{"compound": "AuBi", "space_group": "Cmcm", "method": "r²SCAN", "volume per atom [Å3/atom]": 24.3}
{"compound": "cubic ScHfAl4", "space_group": "F-43m, no. 216", "method": "r²SCAN", "volume per atom [Å3/atom]": 17.5}
{"compound": "monoclinic Na3Sm2DySe6", "space_group": "C2/m, no. 12", "method": "r2SCAN+rVV10", "volume per atom [Å3/atom]": 25.8}
{"compound": "cubic Rb2CeNpS6", "space_group": "Fm-3m, no. 225", "method": "r2SCAN+rVV10", "volume per atom [Å3/atom]": 28.1}
{"compound": "orthorhombic BaPtGe2", "space_group": "Cmcm, no. 63", "method": "r²SCAN", "volume per atom [Å3/atom]": 23.4}
{"compound": "orthorhombic ScCoZn", "space_group": "Imma, no. 74", "method": "r²SCAN", "volume per atom [Å3/atom]": 15.1}
{"compound": "orthorhombic Li3RuCl8", "space_group": "C222, no. 21", "method": "r²SCAN", "volume per atom [Å3/atom]": 22.6}
{"compound": "trigonal MnScIrO6", "space_group": "P-31c, no. 163", "method": "r2SCAN+U", "volume per atom [Å3/atom]": 10.4}
{"compound": "orthorhombic KGe3As3", "space_group": "Pnma, no. 62", "method": "r2SCAN+rVV10", "volume per atom [Å3/atom]": 25.3}
{"compound": "rhombohedral K4YNp3S8", "space_group": "R-3m, no. 166", "method": "r2SCAN+rVV10", "volume per atom [Å3/atom]": 26.6}
{"compound": "tetragonal La2Ir4Ga3Sn", "space_group": "P-4m2, no. 115", "method": "r²SCAN", "volume per atom [Å3/atom]": 19.7}
{"compound": "monoclinic Ca2Zn3Ga", "space_group": "Cm, no. 8", "method": "r²SCAN", "volume per atom [Å3/atom]": 20.7}
{"compound": "monoclinic CrNb2Se2S4", "space_group": "Pm, no. 6", "method": "r2SCAN+rVV10", "volume per atom [Å3/atom]": 20.0}
{"compound": "tetragonal Eu2Sc2Sn2O", "space_group": "I4/mmm, no. 139", "method": "r²SCAN", "volume per atom [Å3/atom]": 24.2}
{"compound": "orthorhombic NiRh2S2", "space_group": "Ibam, no. 72", "method": "r²SCAN", "volume per atom [Å3/atom]": 13.5}
{"compound": "monoclinic La3Te2S", "space_group": "C2/m, no. 12", "method": "r2SCAN+rVV10", "volume per atom [Å3/atom]": 30.8}
{"compound": "Zn2FeTa2O8", "space_group": "C2/c", "method": "r2SCAN+U", "volume per atom [Å3/atom]": 11.4}
{"compound": "UPH", "space_group": "P-6m2", "method": "r²SCAN", "volume per atom [Å3/atom]": 15.9}
{"compound": "monoclinic KCdFeCl5", "space_group": "C2/c, no. 15", "method": "r2SCAN+U+rVV10", "volume per atom [Å3/atom]": 26.8}
{"compound": "tetragonal BaCa19", "space_group": "P4/mmm, no. 123", "method": "r²SCAN", "volume per atom [Å3/atom]": 44.1}
{"compound": "trigonal SrMg2CoH8", "space_group": "P-3m1, no. 164", "method": "r²SCAN", "volume per atom [Å3/atom]": 9.4}
{"compound": "tetragonal La2Pt3AlSi4", "space_group": "P-4m2, no. 115", "method": "r²SCAN", "volume per atom [Å3/atom]": 18.4}
{"compound": "hexagonal Hf4GeC2S", "space_group": "P-6m2, no. 187", "method": "r²SCAN", "volume per atom [Å3/atom]": 15.4}
{"compound": "tetragonal K2BaPuF8", "space_group": "I-4m2, no. 119", "method": "r2SCAN+U", "volume per atom [Å3/atom]": 17.5}
{"compound": "hexagonal Hf4AuAlN2", "space_group": "P-6m2, no. 187", "method": "r²SCAN", "volume per atom [Å3/atom]": 15.8}
{"compound": "rhombohedral FePd3", "space_group": "R-3m, no. 166", "method": "r²SCAN", "volume per atom [Å3/atom]": 14.4}
{"compound": "orthorhombic Ca3Pd2Sn7", "space_group": "Cmmm, no. 65", "method": "r²SCAN", "volume per atom [Å3/atom]": 25.6}
{"compound": "rhombohedral MgHfZr2", "space_group": "R3m, no. 160", "method": "r²SCAN", "volume per atom [Å3/atom]": 23.1}
{"compound": "tetragonal LiAmF4", "space_group": "I4_1/a, no. 88", "method": "r²SCAN", "volume per atom [Å3/atom]": 13.1}
{"compound": "monoclinic Sr4Ca4Co7FeO24", "space_group": "Cm, no. 8", "method": "r2SCAN+U", "volume per atom [Å3/atom]": 11.0}
{"compound": "RbK3Mg2Ge2", "space_group": "Pm", "method": "r²SCAN", "volume per atom [Å3/atom]": 35.9}
{"compound": "Sr3Cu2TaO9", "space_group": "P-3m1", "method": "r²SCAN", "volume per atom [Å3/atom]": 11.8}